Computed values

At the r2SCAN+rVV10 level, the band of the antisymmetric Si-H stretch of SiH2 bonded to two Ge (one mode per cell) at the reacting site before the step SiH2* → Si* + H2(g) (bridging the two atoms of one dimer (Ge and Ge)) on otherwise H-covered Si(001)-2×1, with its top layer of Ge (2.4 nm² cell) shows a harmonic vibrational frequency of 2226 cm^-1, an anharmonicity-corrected wavenumber (Morse model) of 2146 cm^-1 and a harmonic wavenumber with deuterium substituted for hydrogen of 1611 cm^-1.
At the HSE06 at r2SCAN's lattice level, Al on Zn's site next to Mg on Zn's site in wurtzite ZnO (P63mc) (charge +1, Cs symmetry, local vibrational mode: the 3rd highest of 9) (remark: its lab check passed, but had no case like this) shows a harmonic frequency of 688 cm^-1.
According to HSE06-D3(BJ)//r2SCAN+rVV10, the reaction O-SiH2(SiH3)* + H2O → O-SiH2(OH)* + SiH4 (co-reactant's ligand exchange; following O-H* + Si3H8 → O-SiH2(SiH3)* + SiH4; the grafted Si is bonded to one O of the surface) on α-cristobalite SiO<sub>2</sub>(101) with a single-silanol surface concentration of 4.9 × 10¹⁴ cm⁻² (lateral cell size 1.63 nm²) has a slab LUMO energy relative to vacuum after the reaction step (any gaseous product removed) of -1.28 eV.
According to HSE06 on r2SCAN geometries, an In atom (bonded to 5 O; 2.72 Å from the defect) at an O vacancy holding two H (charge +2; as one H on metal and a hydroxyl; the missing O was bonded to 2 In and 1 Ga; nearest metals Ga at 1.8 Å, In at 2.0 Å, In at 2.3 Å, In at 3.2 Å and In at 3.5 Å) in amorphous In-Ga-Zn-O (In:Ga:Zn = 10:1:1) (remark: such values missed their lab check, which had only other elements; a learned potential made the glass) has a ¹¹⁵In quadrupolar coupling constant C_Q of 249 MHz.